{"formula": "clean amorphous HfO2 surface after O-to-S exchange at 0.8 sites per nm²", "case": "reaction O(surface) + H2S(g) → S(surface) + H2O(g), 1.20 nm² surface cell", "xc": "rev-vdW-DF2//r2SCAN+rVV10", "remark": "not checked against measurements; one patch of a glass that a learned potential made", "average ΔE of reaction over the coverage range from zero to the present coverage [eV]": -0.32}
{"formula": "4H-SiC(0001), with one H on each top Si atom, after adsorbing 2.0 HCl per nm²", "case": "reaction HCl(g) → HCl(surface, split or whole), 0.98 nm² surface cell", "xc": "RPBE//r2SCAN+rVV10", "remark": "r2SCAN+rVV10 missed its lab check on metals; a rebuilt layer, which a real surface needn't reach; on the hexagonally stacked one of this polytype's two terraces", "average ΔE of reaction over the coverage range from zero to the present coverage [eV]": -0.11, "mean reaction energy between 1.0 nm⁻² and this coverage [eV]": -1.00}
{"formula": "initially bare amorphous InGaZnO4, after replacing 1.7 O per nm² by 2 Cl each", "case": "reaction O(surface) + Cl2(g) → 2 Cl(surface) + 1/2 O2(g), 1.16 nm² cell", "xc": "rev-vdW-DF2//r2SCAN+rVV10", "remark": "not checked against measurements; one patch of a glass that a learned potential made", "average ΔE of reaction over the coverage range from zero to the present coverage [eV]": -1.83}
{"formula": "copper (100) surface, bare before adsorption, with 1.0 × 10¹⁴ H atoms/cm² adsorbed", "case": "reaction 1/2 H2(g) → H(surface), 1.01 nm² surface cell", "xc": "r2SCAN+rVV10", "remark": "this method missed its lab check", "average ΔE of reaction over the coverage range from zero to the present coverage [eV]": -0.29}